compound	space group	system	functional	remark	result
H3PO4-mediated Si–N bond cleavage in the Si(NHSiH3)(NH2)2-NHSiH3 cluster model of SiN_x in water	-	3 further explicit waters, etchant at 1 mol/L, associative path	r2SCAN-D4/SMD//B3LYP-D4	this method missed its lab check	free energy of the product complex with respect to the isolated reactants at 25 °C -54.7 kJ mol⁻¹
hydroxylated α-Al2O3(0001), with 15.3 bridging OH per nm²	-	O atom (in C9H21O3Ti; bonded to C and Ti; accepting an H bond from O; one of 3 alike) of the adsorbed product of the step O-H* + Ti(OiPr)4 → O-Ti(OiPr)3* + iPrOH, coverage 0.73 per nm²	r2SCAN ΔSCF on r2SCAN+rVV10 geometries	its lab check passed, but had no case like this; the product may have lower forms	O 1s XPS peak position on a binding-energy scale zeroed at the adsorbate-free surface's vacuum level and calibrated with one measured line 534.88 eV; oxygen 1s core-electron binding energy shift (ΔCEBE) from the same level in the substrate 0.64 eV; initial-state term of ΔE_B(O 1s) relative to the substrate line 0.96 eV; core-hole screening contribution to the O 1s BE shift relative to the substrate signal -0.32 eV
TlCuSe2	I-42d	r2SCAN structure	HSE	its Fermi surface is small, so slight doping could change this greatly; it has a gap, or nearly one, in some functional, so may be no metal	average Fermi velocity 5.00 ×10⁵ m/s
pristine TiN(100)	-	ZrCl4 adsorbed on a full inhibitor layer of butanethiol (bound by BuSH → C4H9S* + ½ H2; 5.6 per nm²), less one molecule per cell,, 1.78 nm² cell, gas at 10 Pa	transition-state theory on r2SCAN+rVV10	not checked against measurements; its electronic state is in doubt; the reference layer relaxed to a lower form; with estimated vibrations	log10 of the equilibrium fractional coverage by the intact molecule at 250 °C, ignoring reactions -9.7
perovskite modification of KTaO3	-	(001) film at +1% biaxial strain, space group Amm2	r2SCAN+rVV10	not checked against measurements	effective co-ordination number of tantalum 5.9; largest deviation of Ta from its ideal lattice site 0.08 Å; largest deviation of O from its ideal lattice site 0.01 Å
β-Si3N4(0001) covered with NH2 (6.0 nm⁻²) and NH (6.0 nm⁻²)	-	band of the C-H stretch of CH3 bonded to O (mixed with the antisymmetric C-H stretch of CH3 bonded to O; one mode per cell) at the reacting site after the step N-H* + Hf(OMe)4 → N-Hf(OMe)3* + MeOH, 1.5 nm² cell	r2SCAN+rVV10	the product may have lower forms	d_avg of the bonds involved in the stretching mode 1.100 Å; axial component of the bond's Cartesian interatomic force constant 27.4 eV/Å²; weight of the assigned motion in the band 62 %
amorphous indium gallium zinc oxide with an atomic ratio of In:Ga:Zn = 5:1:6	-	O atom (neighbours In at 2.07 Å (which has 5 O), In at 2.16 Å (6 O), In at 2.20 Å (6 O)), defect-free, quenched sample 2, 1 eV broadening, energy scale calibrated to ZnO's measured peak	LAK with a full core hole on r2SCAN geometries	not checked against measurements; a learned potential made the glass	oxygen K-edge photoabsorption cross section at peak 1 of 3 0.95 Mb; σ_abs at O K-edge peak 2 of 3 0.67 Mb; photoabsorption cross-section σ at the 3rd of 3 O K-edge peaks 0.31 Mb
titanium trialuminide	I4/mmm	0.2 at.% excess Al, D022 structure	r2SCAN + dilute-defect thermodynamics	this method missed its lab check on diffusion in compounds; a lower path may exist	effective activation energy for divacancy-mediated diffusion along the c axis at 300 °C (formation + migration) 5.13 eV